Computed values

## O substituting for N at the Σ13 (510)[001] symmetric tilt grain boundary in rock-salt TiN, on the N site under the strongest compression, 1 solute/0.91 nm²
r2SCAN meta-GGA results
remark: not checked against measurements
segregation energy relative to a substitutional site in bulk TiN (negative = favorable segregation): 0.07 eV